Relaxed structures from a DFT study of an ordered monolayer of the phosphonic acid C10H6F17O3P (R-PO(OH)2 → RPO3H* + ½ H2, R = 1H,1H,2H,2H-perfluorodecyl) on bare Pt(111)

They can include metastable forms, forms that only their symmetry keeps from distorting, and reference structures, such as a clean host or a free molecule. Many lattices were held, and may come from another functional. Learned potentials proposed many of the starting structures, and made any amorphous part.

A slab (10 C, 17 F, 5 H, 3 O, 1 P and 16 Pt atoms), relaxed in rev-vdW-DF2 with the first 8 atoms held:
52
Lattice="-5.5512 0 0 0 -4.8075 0 0 0 42" pbc="T T F"
Pt -2.776 -3.205 1
Pt 0 -3.205 1
Pt -4.163 -0.801 1
Pt -1.388 -0.801 1
Pt -4.163 -4.006 3.266
Pt -1.388 -4.006 3.266
Pt -2.776 -1.603 3.266
Pt 0 -1.603 3.266
Pt -1.273 -2.491 5.521
Pt -5.427 -0.066 5.544
Pt -2.667 -0.099 5.541
Pt -4.056 -2.478 5.622
Pt -2.403 -3.445 7.84
Pt -1.043 -1.042 7.82
Pt -5.197 -3.447 7.911
Pt -3.779 -1.056 7.934
O -5.4 -3.595 10.087
O -3.654 -0.737 10.072
H -0.266 -2.083 10.574
P -4.873 -0.092 10.738
O -0.519 -1.138 10.839
C -4.466 -4.447 12.438
H -3.701 -3.654 12.39
H -0.642 -3.115 12.676
H -4.023 -0.518 12.936
H -0.916 -4.789 13.22
C -0.175 -3.977 13.181
C -5.404 -3.563 14.605
F -4.513 -2.501 14.602
F -1.601 -1.985 14.781
F -2.063 -4.108 15.233
F -4.801 -4.596 15.279
C -1.128 -3.122 15.393
C -0.946 -2.847 16.927
F -0.019 -1.857 17.064
F -2.721 -1.271 17.117
F -0.477 -3.986 17.511
F -3.184 -3.405 17.52
C -2.256 -2.42 17.684
C -2.063 -2.182 19.23
F -1.136 -1.196 19.401
F -3.846 -0.613 19.433
F -1.598 -3.332 19.795
F -4.304 -2.748 19.839
C -3.372 -1.763 19.991
C -3.184 -1.518 21.53
F -2.274 -0.521 21.715
F -5.024 -4.793 21.769
F -2.724 -2.657 22.122
F -5.399 -2.093 22.272
C -4.482 -1.103 22.296
F -4.15 -0.856 23.585

A slab (10 C, 17 F, 5 H, 3 O, 1 P and 16 Pt atoms), relaxed in rev-vdW-DF2 with the first 8 atoms held:
52
Lattice="2.7756 4.8075 0 -2.7756 4.8075 0 0 0 42" pbc="T T F"
Pt 0 1.603 1
Pt -1.388 4.006 1
Pt 1.388 4.006 1
Pt 0 6.41 1
Pt 0 3.205 3.266
Pt -1.388 5.609 3.266
Pt 1.388 5.609 3.266
Pt 0 8.012 3.266
Pt 0.016 4.801 5.54
Pt 1.391 7.189 5.544
Pt 0.005 9.602 5.538
Pt -1.365 7.213 5.576
Pt 0.011 1.56 7.816
Pt -1.373 3.964 7.799
Pt 1.409 3.952 7.905
Pt 0.008 6.368 7.906
O 1.494 4.139 10.021
O 0.042 6.301 10.031
H -1.381 3.773 10.336
P 0.431 4.989 10.742
O -0.861 4.109 11.113
H 1.741 6.303 12.173
C 1.066 5.449 12.358
H -0.135 8.748 12.488
H 0.212 5.817 12.952
C 1.801 4.319 13.091
H 1.122 3.483 13.319
F 0.458 1.092 14.149
C 2.349 4.859 14.4
F -1.305 3.46 14.563
F 1.318 5.375 15.152
F -0.473 7.504 15.334
C 0.331 8.605 15.256
F -1.21 5.3 16.61
C -2.052 4.233 16.71
F -0.234 2.709 16.943
F 2.358 4.596 17.364
C -1.35 3.148 17.59
F 0.565 6.909 17.736
C -0.908 3.684 19.035
F 0.449 3.77 19.059
F -1.416 4.932 19.251
F 1.869 6.302 19.959
C -1.365 2.757 20.213
F 0.046 7.555 20.254
F 0.518 3.088 21.639
C -0.84 3.184 21.625
F -1.198 4.479 21.873
F 1.66 5.814 22.618
C 1.405 7.127 22.818
F 0.078 7.295 22.995
F -0.733 2.717 23.943

A slab (10 C, 17 F, 5 H, 3 O, 1 P and 16 Pt atoms), relaxed in rev-vdW-DF2 with the first 8 atoms held:
52
Lattice="-5.5512 0 0 0 -4.8075 0 0 0 42" pbc="T T F"
Pt -2.776 -3.205 1
Pt 0 -3.205 1
Pt -4.163 -0.801 1
Pt -1.388 -0.801 1
Pt -4.163 -4.006 3.266
Pt -1.388 -4.006 3.266
Pt -2.776 -1.603 3.266
Pt 0 -1.603 3.266
Pt -4.263 -2.45 5.55
Pt -1.473 -2.486 5.533
Pt -2.864 -0.075 5.521
Pt -0.076 -0.053 5.622
Pt -3.038 -3.401 7.814
Pt -1.676 -0.995 7.83
Pt -0.296 -3.421 7.918
Pt -4.425 -1.006 7.923
O -0.496 -3.062 10.016
O -4.252 -1.138 10.097
H -3.953 -4.334 10.799
P -4.926 -2.353 10.788
O -3.829 -3.427 11.216
H -0.653 -0.77 11.908
C -0.07 -1.631 12.282
H -1.779 -2.977 12.552
H -4.775 -1.233 12.868
C -0.957 -2.538 13.142
H -0.374 -3.35 13.604
F -2.39 -0.718 13.691
C -1.556 -1.683 14.248
F -3.485 -2.984 14.663
F -0.546 -1.011 14.904
C -2.386 -2.468 15.31
F -1.605 -3.497 15.749
F -3.657 -0.63 16.107
C -2.869 -1.65 16.56
F -4.792 -2.981 17.025
F -1.768 -1.139 17.18
C -3.68 -2.47 17.628
F -2.886 -3.49 18.065
F -4.939 -0.626 18.454
C -4.132 -1.638 18.885
F -0.492 -2.97 19.397
F -3.019 -1.118 19.478
C -4.919 -2.455 19.973
F -4.121 -3.471 20.412
F -0.625 -0.614 20.825
C -5.354 -1.626 21.229
F -1.703 -2.98 21.839
F -4.246 -1.103 21.829
C -0.579 -2.419 22.334
F -5.354 -3.381 22.877
F -0.926 -1.545 23.306

A slab (10 C, 17 F, 5 H, 3 O, 1 P and 20 Pt atoms), relaxed in rev-vdW-DF2 with the first 10 atoms held:
56
Lattice="-6.939 2.4037 0 0 -4.8075 0 0 0 42" pbc="T T F"
Pt -2.776 -3.205 1
Pt 0 -3.205 1
Pt -4.163 -0.801 1
Pt -1.388 -0.801 1
Pt -5.551 1.603 1
Pt -1.388 -4.006 3.266
Pt -5.551 -1.603 3.266
Pt -2.776 -1.603 3.266
Pt 0 -1.603 3.266
Pt -4.163 0.801 3.266
Pt -1.383 -2.421 5.504
Pt -2.778 -0.009 5.531
Pt -6.919 2.388 5.531
Pt -4.171 -2.387 5.605
Pt -5.532 0.009 5.559
Pt -2.716 -3.227 7.817
Pt 0 -3.226 7.799
Pt -1.357 -0.825 7.802
Pt -4.106 -0.835 7.903
Pt -5.536 1.583 7.898
O -3.989 -0.582 10.021
O -5.629 1.459 10.08
H -6.179 -1.826 10.599
P -5.174 0.119 10.704
O -6.425 -0.864 10.783
H -3.176 -2.8 11.84
H -2.508 0.381 12.115
C -4.672 0.483 12.393
C -3.264 1.101 12.465
H -5.433 1.156 12.826
H -4.709 -0.458 12.964
F -1.265 -1.738 13.505
F -0.666 -3.862 13.71
C -2.977 -3.331 13.908
C -1.504 -2.897 14.202
F -3.807 -2.289 14.286
F -3.271 0.415 14.736
F -6.418 1.373 15.413
F -5.776 -0.745 15.546
C -1.173 -2.68 15.725
C -6.644 0.184 16.044
F -2.032 -1.743 16.217
F -1.386 -3.862 16.369
F -4.488 -3.015 17.187
F -4.066 -0.342 17.617
C -6.352 0.349 17.584
C -4.866 0.716 17.935
F -0.225 -1.079 18.083
F -6.642 -0.827 18.202
F -2.452 -2.835 19.049
C -4.635 1.069 19.449
F -5.177 -2.517 19.708
F -2.55 -0.082 19.828
C -3.129 -3.671 19.868
F -5.243 0.145 20.247
F -3.055 -3.2 21.132

A slab (10 C, 17 F, 5 H, 3 O, 1 P and 20 Pt atoms), relaxed in rev-vdW-DF2 with the first 10 atoms held:
56
Lattice="-6.939 2.4037 0 0 -4.8075 0 0 0 42" pbc="T T F"
Pt -2.776 -3.205 1
Pt 0 -3.205 1
Pt -4.163 -0.801 1
Pt -1.388 -0.801 1
Pt -5.551 1.603 1
Pt -1.388 -4.006 3.266
Pt -5.551 -1.603 3.266
Pt -2.776 -1.603 3.266
Pt 0 -1.603 3.266
Pt -4.163 0.801 3.266
Pt -6.914 -2.411 5.523
Pt -1.373 -2.414 5.505
Pt -2.774 -0.002 5.54
Pt -4.161 -2.38 5.608
Pt -5.521 0.012 5.554
Pt -2.689 -3.199 7.829
Pt -6.912 -0.803 7.791
Pt -1.33 -0.803 7.8
Pt -4.067 -0.799 7.934
Pt -5.495 1.609 7.874
O -5.699 1.442 10.027
O -3.99 -0.527 10.129
H -6.194 -1.884 10.416
O -6.492 -0.923 10.554
P -5.268 0.104 10.678
H -0.152 -0.862 12.269
C -5.174 0.487 12.445
H -4.488 1.341 12.572
H -0.275 -2.512 12.897
C -6.602 0.804 12.928
H -4.755 -0.375 12.988
F -1.677 0.248 14.016
C -6.653 1.362 14.334
F -5.967 -2.243 14.401
F -1.922 -1.902 14.479
C -1.193 -0.784 14.784
F -6.056 0.511 15.233
F -3.196 -3.698 16.042
F -3.733 -1.035 16.193
C -1.417 -0.451 16.299
F -0.592 -4.223 16.627
C -2.899 -0.065 16.667
F -1.065 -1.546 17.033
F -4.896 -3.072 17.941
F -5.5 -0.394 18.101
C -3.163 0.111 18.208
C -4.631 0.551 18.565
F -2.295 -3.755 18.679
F -2.913 -1.072 18.837
F -6.735 2.278 19.793
C -4.901 0.74 20.097
F -0.304 -2.229 20.158
C -6.369 1.159 20.454
F -4.069 -3.104 20.583
F -4.651 -0.427 20.756
F -6.426 1.403 21.783

A slab (10 C, 17 F, 5 H, 3 O, 1 P and 20 Pt atoms), relaxed in rev-vdW-DF2 with the first 10 atoms held:
56
Lattice="-6.939 2.4037 0 0 -4.8075 0 0 0 42" pbc="T T F"
Pt -2.776 -3.205 1
Pt 0 -3.205 1
Pt -4.163 -0.801 1
Pt -1.388 -0.801 1
Pt -5.551 1.603 1
Pt -1.388 -4.006 3.266
Pt -5.551 -1.603 3.266
Pt -2.776 -1.603 3.266
Pt 0 -1.603 3.266
Pt -4.163 0.801 3.266
Pt -4.145 -2.424 5.537
Pt -5.548 -0.019 5.504
Pt -0.002 -0.007 5.523
Pt -1.401 -2.385 5.607
Pt -2.762 0.008 5.565
Pt -6.893 -0.821 7.811
Pt -4.175 -0.827 7.812
Pt -5.536 1.574 7.802
Pt -2.788 -3.229 7.917
Pt -1.352 -0.836 7.889
O -1.108 -0.508 9.965
O -2.874 -3.371 10.095
H -3.185 -1.77 10.797
P -2.212 0.206 10.766
O -3.309 -0.857 11.199
H -1.02 -2.962 11.906
H -6.602 2.012 12.042
C -1.434 -3.927 12.247
C -0.312 0.013 12.835
H -2.218 -3.717 12.991
F -5.806 -0.508 13.03
H -0.715 -0.827 13.42
F -4.463 -2.863 13.526
C -6.401 -1.528 13.751
C -5.272 -2.306 14.487
F -0.266 -3.338 14.703
F -3.604 -0.647 14.692
F -5.872 1.502 15.198
C -4.37 -1.478 15.463
F -2.737 -3.206 15.601
F -1.495 -0.951 16.313
F -5.166 -0.745 16.289
C -3.425 -2.326 16.384
C -2.377 -1.493 17.202
F -4.207 -3.01 17.261
F -0.935 -3.336 17.624
F -3.036 -0.497 17.861
F -6.587 1.496 18.152
C -1.569 -2.316 18.271
C -0.492 -1.49 19.046
F -2.44 -2.823 19.19
F -5.797 -0.821 19.402
F -1.125 -0.523 19.774
C -6.53 0.114 20.046
F -5.682 0.993 20.63
F -0.328 -2.883 21.007

A slab (10 C, 17 F, 5 H, 3 O, 1 P and 24 Pt atoms), relaxed in rev-vdW-DF2 with the first 12 atoms held:
60
Lattice="-8.3268 0 0 0 -4.8075 0 0 0 42" pbc="T T F"
Pt -5.551 -3.205 1
Pt -2.776 -3.205 1
Pt 0 -3.205 1
Pt -6.939 -0.801 1
Pt -4.163 -0.801 1
Pt -1.388 -0.801 1
Pt -6.939 -4.006 3.266
Pt -4.163 -4.006 3.266
Pt -1.388 -4.006 3.266
Pt -5.551 -1.603 3.266
Pt -2.776 -1.603 3.266
Pt 0 -1.603 3.266
Pt -6.928 -2.417 5.537
Pt -4.145 -2.423 5.514
Pt -5.536 -0.016 5.514
Pt -2.747 -0.027 5.548
Pt -8.322 -4.802 5.602
Pt -1.361 -2.409 5.559
Pt -5.483 -3.243 7.83
Pt -2.767 -3.24 7.81
Pt -6.85 -0.839 7.818
Pt -4.137 -0.841 7.835
Pt -8.246 -3.258 7.889
Pt -1.367 -0.836 7.9
O -8.104 -2.999 9.988
O -1.423 -0.956 10.066
H -1.922 -4.204 10.692
P -0.91 -2.261 10.723
O -2.129 -3.256 10.959
H -7.17 -0.293 11.494
H -6.469 -1.904 11.789
C -7.175 -1.158 12.182
C -0.253 -1.772 12.325
H -0.968 -1.061 12.77
F -5.101 -3.867 12.895
H -0.226 -2.661 12.971
F -4.423 -1.166 12.959
C -6.697 -0.691 13.544
C -5.198 -0.232 13.597
F -7.466 -4.423 13.964
F -3 -3.201 14.448
F -6.879 -1.686 14.477
F -2.333 -0.498 14.608
C -4.635 -0.036 15.051
C -3.147 -4.352 15.162
F -5.433 -3.944 15.695
F -4.712 -1.235 15.693
F -0.771 -2.87 15.897
F -0.454 -0.181 16.479
C -2.67 -4.103 16.649
C -1.126 -3.842 16.789
F -3.34 -3.025 17.142
F -2.987 -0.381 17.405
F -6.912 -2.443 17.493
C -0.67 -3.394 18.221
F -6.844 -4.48 18.318
C -7.446 -3.275 18.411
F -1.198 -2.17 18.499
F -1.127 -4.288 19.144
F -7.21 -2.772 19.644

A slab (10 C, 17 F, 5 H, 3 O, 1 P and 24 Pt atoms), relaxed in rev-vdW-DF2 with the first 12 atoms held:
60
Lattice="-8.3268 0 0 0 -4.8075 0 0 0 42" pbc="T T F"
Pt -5.551 -3.205 1
Pt -2.776 -3.205 1
Pt 0 -3.205 1
Pt -6.939 -0.801 1
Pt -4.163 -0.801 1
Pt -1.388 -0.801 1
Pt -6.939 -4.006 3.266
Pt -4.163 -4.006 3.266
Pt -1.388 -4.006 3.266
Pt -5.551 -1.603 3.266
Pt -2.776 -1.603 3.266
Pt 0 -1.603 3.266
Pt -4.19 -2.425 5.53
Pt -1.399 -2.414 5.516
Pt -5.582 -0.009 5.549
Pt -2.793 -0.019 5.512
Pt -0.008 -0.01 5.55
Pt -6.948 -2.398 5.607
Pt -2.807 -3.233 7.812
Pt -0.098 -3.228 7.841
Pt -4.18 -0.827 7.793
Pt -1.46 -0.828 7.839
Pt -5.608 -3.226 7.858
Pt -7.049 -0.831 7.935
O -5.387 -3.389 10.002
O -7.088 -0.551 10.158
H -4.881 -1.919 10.353
O -4.571 -0.954 10.442
P -5.79 -4.735 10.656
H -3.833 -3.369 12.035
C -5.742 -4.367 12.431
H -6.401 -3.504 12.619
H -3.681 -0.189 12.706
C -4.268 -4.07 12.767
H -6.122 -0.418 13.009
F -2.122 -2.265 13.444
F -1.848 -4.374 14.07
C -4.041 -3.466 14.134
F -4.698 -2.247 14.248
C -2.509 -3.211 14.363
F -4.529 -4.273 15.13
F -0.109 -1.577 15.054
F -8.202 -3.697 15.648
C -2.066 -2.743 15.789
C -0.511 -2.527 15.95
F -2.707 -1.57 16.065
F -2.459 -3.683 16.693
F -6.427 -0.939 16.65
F -6.2 -3.057 17.257
C -0.059 -2.085 17.394
C -6.832 -1.883 17.548
F -0.681 -0.91 17.699
F -4.314 -0.415 18.226
F -0.46 -3.034 18.287
F -4.191 -2.463 19.01
C -6.367 -1.432 18.976
C -4.816 -1.272 19.138
F -6.934 -0.229 19.272
F -6.774 -2.346 19.903
F -4.568 -0.785 20.375

A slab (10 C, 17 F, 5 H, 3 O, 1 P and 24 Pt atoms), relaxed in rev-vdW-DF2 with the first 12 atoms held:
60
Lattice="-8.3268 0 0 0 -4.8075 0 0 0 42" pbc="T T F"
Pt -5.551 -3.205 1
Pt -2.776 -3.205 1
Pt 0 -3.205 1
Pt -6.939 -0.801 1
Pt -4.163 -0.801 1
Pt -1.388 -0.801 1
Pt -6.939 -4.006 3.266
Pt -4.163 -4.006 3.266
Pt -1.388 -4.006 3.266
Pt -5.551 -1.603 3.266
Pt -2.776 -1.603 3.266
Pt 0 -1.603 3.266
Pt -5.568 -4.806 5.55
Pt -4.175 -2.416 5.531
Pt -1.381 -2.41 5.515
Pt -8.319 -0.002 5.55
Pt -2.779 -0.014 5.512
Pt -6.932 -2.387 5.607
Pt -2.768 -3.216 7.81
Pt -0.059 -3.216 7.845
Pt -4.143 -0.808 7.794
Pt -1.42 -0.814 7.838
Pt -5.571 -3.208 7.857
Pt -7.008 -0.817 7.938
O -5.349 -3.358 9.997
O -7.038 -0.528 10.174
H -4.825 -1.886 10.339
O -4.514 -0.921 10.412
P -5.736 -4.708 10.654
H -3.748 -3.338 11.987
C -5.645 -4.344 12.428
H -6.304 -3.484 12.634
C -4.164 -4.039 12.729
H -3.575 -0.156 12.658
H -6.007 -0.397 13.013
F -2.008 -2.219 13.38
F -1.717 -4.328 13.994
C -3.914 -3.432 14.091
F -4.573 -2.215 14.214
C -2.38 -3.17 14.3
F -8.305 -1.524 14.982
F -4.386 -4.238 15.095
F -8.055 -3.644 15.564
C -1.924 -2.705 15.724
C -0.369 -2.48 15.876
F -2.57 -1.538 16.01
F -2.304 -3.651 16.627
F -6.29 -0.881 16.587
F -6.052 -3.002 17.18
C -8.244 -2.041 17.321
C -6.691 -1.834 17.476
F -0.54 -0.867 17.627
F -0.314 -2.992 18.211
F -4.18 -0.357 18.178
F -4.051 -2.411 18.944
C -6.232 -1.389 18.909
C -4.683 -1.225 19.079
F -6.802 -0.188 19.209
F -6.639 -2.308 19.831
F -4.444 -0.75 20.323
